| formula | space group | case | functional | work function φ [eV] |
|---|---|---|---|---|
| (110) Y11Ni4In9 surface | Cmmm | terminated by a half layer of Y, with YIn beneath | r²SCAN | 3.4 |
| (011) CaAu2 surface | Imma | CaAu-terminated, with Au beneath | r²SCAN | 3.3 |
| (100) Nb2NiP surface | P2_1/m | NiP-terminated, with 2 Nb beneath | r²SCAN | 4.4 |
| (101) Sc6MgIn surface | P4/mmm | terminated by a half layer of ScMg, with 2 Sc beneath | r²SCAN | 3.1 |
| orthorhombic Sr2Ge | Pnma | (101) surface, ending in SrGe over Sr | r²SCAN | 2.7 |
| (100) MgZrPt2 surface | Fm-3m | MgZr-terminated, with 2 Pt beneath | r²SCAN | 3.9 |
| Au2Ga2Sn | P63/mmc | (10-11) surface, ending in Ga over GaSn | r²SCAN | 4.4 |
| (010) Rb3Au7 surface | Cmmm | terminated by a half layer of Au, with Rb beneath | r²SCAN | 3.4 |
| (101) ZnFeSnO4 surface | Imma | Zn-terminated, with 4 O beneath | r²SCAN | 4.6 |
| (110) Hf2Si surface | I4/mcm | Hf-terminated, with 2 Si beneath | r²SCAN | 3.1 |
| LaNi2In | Pmma | (100) surface, ending in LaNiIn over Ni | r²SCAN | 3.1 |
| (100) TiCr2 surface | Fd-3m | Ti-terminated, with 2 Cr beneath | r²SCAN | 3.7 |
| (001) Ca3Ag2Zn surface | P4/mmm | Ag-terminated, with Ca and Ag beneath | r²SCAN | 3.9 |
| (10-11) CoRu3 surface | P-6m2 | Ru-terminated, with Ru and Ru beneath | r²SCAN | 4.7 |
| (01-12) Chevrel-phase TlMo6S8 surface | - | terminated by a half layer of S, with Mo beneath | r²SCAN | 5.3 |
| (001) SrMnCuGe2 surface | I-4m2 | Ge-terminated, with MnCu beneath | r²SCAN | 4.9 |